Computed values

rev-vdW-DF2 run on bond scission in adsorbed C2H4 to give 2 CH2* on the Si/Ti-terminated surface of Ti5Si3(0001) (remark: this method missed its lab check; the program warned about an electronic state) finished: E_a from the adsorbed reactant = 1.24 eV, TS energy vs. gas-phase reactant = -0.71 eV
rev-vdW-DF2 run on one Ta-for-Al substitution 1.1 Å deep in Al3Ti(110) with Al termination (remark: this method missed its lab check on pure metals) finished: substitutional energy of Ta at the Al site (μ_Ta and μ_Al from the pure solids) = 0.68 eV, energy of the impurity at this site relative to the same kind of site 4.0 Å deep (negative means more stable here) = 0.05 eV
ωB97X-D3(BJ) run on gaseous RuS2⁻, quartet, anion of: ruthenium disulfide (remark: a ground state's spin is unsure) finished: harmonic vibrational frequency of mode 1 of 3 (ascending order) = 110 cm^-1, harmonic vibrational frequency of mode 2 of 3 (ascending order) = 502 cm^-1, harmonic vibrational frequency of mode 3 of 3 (ascending order) = 514 cm^-1
r2SCAN ΔSCF on r2SCAN+rVV10 geometries run on Ru(0001) fully covered with fcc-site H, C atom (in C3H7O; bonded to 3 H and C; one of 2 alike) of reacted acetone (turned into C3H7O (with H from the slab, on Ru)), coverage 0.99 per nm² (remark: other products may be lower; the hole is probably overscreened in this small cell) finished: binding energy of the C 1s photoemission line (zero at the Fermi level, calibrated using one measured line) = 284.72 eV